PBEsol gives cubic intermetallic CaZn$_2$La (space group Fm$\bar{3}$m) (remark: doubtful) a mean Fermi velocity ⟨v$_F$⟩ of 4.421 10⁵ m/s. LDA gives monoclinic intermetallic Ga$_2$Zn (space group C2/m) (remark: doubtful) a mean Fermi velocity ⟨v$_F$⟩ of 13.23 10⁵ m/s. LDA predicts that rhombohedral intermetallic AuCd (space group R$\bar{3}$m) (remark: doubtful) has a mean Fermi velocity ⟨v$_F$⟩ of 11.90 10⁵ m/s. optB88-vdW predicts that L12 Pt$_3$Ag (space group Pm$\bar{3}$m) (uniaxially strained by +1% along [110]) has a mean Fermi velocity ⟨v$_F$⟩ of 3.992 10⁵ m/s, a strain energy per atom of 0.808 meV atom⁻¹ and a uniaxial tensile stress (negative in compression) of 1.478 GPa. PBEsol gives rhombohedral RbErTe$_2$ (rubidium erbium telluride) (space group R$\bar{3}$m) (constrained to the KErTe$_2$ lattice) a mean Fermi velocity ⟨v$_F$⟩ of 0.531 10⁵ m/s, a near-E$_F$ spin polarization of -87.26 % and a maximum local spin moment of 2.665 Bohr magnetons. LDA gives tetragonal intermetallic Zr$_2$ReRh (space group P4/mmm) (remark: doubtful) a mean Fermi velocity ⟨v$_F$⟩ of 4.542 10⁵ m/s. PBEsol predicts that rhombohedral intermetallic SrPdCu$_2$ (space group R$\bar{3}$m) has a mean Fermi velocity ⟨v$_F$⟩ of 6.499 10⁵ m/s, a G$_{VRH}$ of 24.68 GPa, a Young's modulus (Voigt–Reuss–Hill average) of 65.97 GPa, an elastic tensor component C$_{11}$ of 159.9 GPa, an elastic tensor component C$_{12}$ of 80.31 GPa and an elastic tensor component C$_{13}$ of 20.33 GPa. SCAN+rVV10 gives tetragonal intermetallic TiTaIn$_2$ (space group P4/mmm) (remark: doubtful) a mean Fermi velocity ⟨v$_F$⟩ of 3.985 10⁵ m/s. WC gives AgSbSn (space group I4mm) (remark: doubtful) a mean Fermi velocity ⟨v$_F$⟩ of 7.836 10⁵ m/s. mBEEF predicts that tetragonal intermetallic Mg$_2$ZrPd (space group P4/mmm) (remark: doubtful) has a mean Fermi velocity ⟨v$_F$⟩ of 3.327 10⁵ m/s. LDA gives tetragonal intermetallic ScZrRh$_2$ (space group P4/mmm) (remark: doubtful) a mean Fermi velocity ⟨v$_F$⟩ of 3.890 10⁵ m/s. HSE06 gives orthorhombic TiGe (titanium germanide) (space group Cmcm) (remark: doubtful) a mean Fermi velocity ⟨v$_F$⟩ of 3.280 10⁵ m/s. PBEsol gives cubic intermetallic Ir$_3$Ru (space group Pm$\bar{3}$m) (remark: doubtful) a mean Fermi velocity ⟨v$_F$⟩ of 6.519 10⁵ m/s. PBEsol+SOC predicts that tetragonal intermetallic IrPt$_3$ (space group P4/mmm) (remark: doubtful) has a mean Fermi velocity ⟨v$_F$⟩ of 2.943 10⁵ m/s. WC gives cubic intermetallic Ca$_3$Al (space group Pm$\bar{3}$m) a mean Fermi velocity ⟨v$_F$⟩ of 2.261 10⁵ m/s. HSE06 predicts that tetragonal intermetallic BaNa$_2$La (space group P4/mmm) (remark: doubtful) has a mean Fermi velocity ⟨v$_F$⟩ of 2.953 10⁵ m/s. SCAN predicts that Ni2AuIn (space group P4/mmm) (remark: doubtful) has a mean Fermi velocity ⟨v$_F$⟩ of 3.251 10⁵ m/s. WC predicts that RhSn (space group P63/mmc) (remark: doubtful) has a mean Fermi velocity ⟨v$_F$⟩ of 7.776 10⁵ m/s. LDA gives MgWRh2 (space group P4/mmm) (+3% biaxial strain in the (100) plane) (remark: doubtful) a mean Fermi velocity ⟨v$_F$⟩ of 4.795 10⁵ m/s. SCAN gives tetragonal intermetallic HfAgGa$_2$ (space group P4/mmm) (remark: doubtful) a mean Fermi velocity ⟨v$_F$⟩ of 7.546 10⁵ m/s. SG4 gives trigonal intermetallic RuAl$_3$ (space group P$\bar{3}$m1) (remark: doubtful) a mean Fermi velocity ⟨v$_F$⟩ of 5.547 10⁵ m/s. HISS gives tetragonal intermetallic Au$_2$AgAl (space group P4/mmm) (remark: doubtful) a mean Fermi velocity ⟨v$_F$⟩ of 12.11 10⁵ m/s. LDA predicts that rhombohedral HfNbC$_2$ (hafnium niobium carbide) (space group R$\bar{3}$m) (+1% (11$\bar{2}$0) biaxial strain) has a mean Fermi velocity ⟨v$_F$⟩ of 6.339 10⁵ m/s, a strain energy per atom of 4.622 meV atom⁻¹ and an avg. in-plane stress (+ = tension) of 6.279 GPa. r2SCAN-L predicts that L12 PtCu$_3$ (+1.2% (001) biaxial strain) (remark: doubtful) has a mean Fermi velocity ⟨v$_F$⟩ of 5.838 10⁵ m/s.